AM05 gives intermetallic La4Ni3PtZn2 (No. 8) (remark: doubtful: it includes the strain energy of another functional's geometry) an energy of mixing from La2Ni2Zn and La2Pt2Zn in the Immm structure of -0.467 meV/atom.